- monoclinic cadmium mercury zinc telluride CdHgZn6Te8 in Cm, -1.5% uniaxial strain along [010]: r2SCAN cell length a 30.09 angstrom, cell parameter along the b axis 4.320 angstrom, unit cell dimension c 7.633 angstrom, theoretical density 5.972 g/cm3, average distance from each atom to its closest neighbor 2.668 angstrom, min. Cd–1NN distance 2.775 angstrom
- tetragonal ZnPdLa2Sb2O2 in P-4m2: r2SCAN cell length a 4.105 angstrom, unit cell dimension c 10.07 angstrom, theoretical density 7.096 g/cm3, average distance from each atom to its closest neighbor 2.546 angstrom
- monoclinic barium tantalum chromium oxide Ba3Ta2CrO9 in C2/m: PBE+U cell length a 10.07 angstrom, cell parameter along the b axis 5.912 angstrom, unit cell dimension c 7.225 angstrom, ∠(a, c) of the conventional cell 91.90 °
- C6H5BrN2 in P-1, at 1 GPa: HSE06+D3 cell length a 6.296 angstrom, cell parameter along the b axis 7.479 angstrom, unit cell dimension c 8.073 angstrom, theoretical density 1.892 g/cm3, average distance from each atom to its closest neighbor 1.181 angstrom, min. Br–1NN distance 2.069 angstrom
- monoclinic In3PAsSb in Pm, -1.2% uniaxial strain along [100]: r2SCAN cell length a 7.501 angstrom, cell parameter along the b axis 4.394 angstrom, unit cell dimension c 10.73 angstrom, theoretical density 5.370 g/cm3, average distance from each atom to its closest neighbor 2.621 angstrom, min. Sb–1NN distance 2.770 angstrom
- monoclinic WNbGe2Si2 in C2/m, +0.8% biaxial strain in the (001) plane: r2SCAN cell length a 8.836 angstrom, cell parameter along the b axis 3.326 angstrom, unit cell dimension c 6.585 angstrom, theoretical density 8.850 g/cm3, average distance from each atom to its closest neighbor 2.677 angstrom, min. Nb–1NN distance 2.728 angstrom
- triclinic C14H14N4O4 in P-1, +3% biaxial strain in the (100) plane: HSE06+D3 cell length a 4.527 angstrom, cell parameter along the b axis 9.007 angstrom, unit cell dimension c 9.220 angstrom, theoretical density 1.443 g/cm3, average distance from each atom to its closest neighbor 1.134 angstrom, min. N–1NN distance 1.246 angstrom
- W3MoS2Se4Te2 in P3m1: r2SCAN+D3(BJ) cell length a 3.318 angstrom, unit cell dimension c 26.37 angstrom, theoretical density 8.470 g/cm3, average distance from each atom to its closest neighbor 2.549 angstrom
- rhombohedral yttrium scandium aluminum nitride YSc2Al2N5 in R3m, -2% biaxial strain in the (0001) plane: r2SCAN cell length a 3.063 angstrom, unit cell dimension c 38.54 angstrom, theoretical density 4.816 g/cm3, average distance from each atom to its closest neighbor 2.163 angstrom, min. Al–1NN distance 2.086 angstrom, longest center-to-vertex distance in the Al coordination polyhedron 2.116 angstrom
- Pb2S3 in P21/c, at 1 GPa: r2SCAN cell length a 8.900 angstrom, cell parameter along the b axis 6.584 angstrom, unit cell dimension c 9.491 angstrom, theoretical density 6.684 g/cm3, average distance from each atom to its closest neighbor 2.654 angstrom, min. S–1NN distance 2.596 angstrom
- orthorhombic Mn-Fe-Al compound MnFe3Al2 in Cmmm, at 8 GPa: PBEsol cell length a 3.944 angstrom, cell parameter along the b axis 11.77 angstrom, unit cell dimension c 2.753 angstrom, theoretical density 7.181 g/cm3, average distance from each atom to its closest neighbor 2.370 angstrom
- tetragonal Ta-W-Al compound Ta5W4Al in P4/mmm: r2SCAN cell length a 3.274 angstrom, unit cell dimension c 15.66 angstrom, theoretical density 16.50 g/cm3, average distance from each atom to its closest neighbor 2.776 angstrom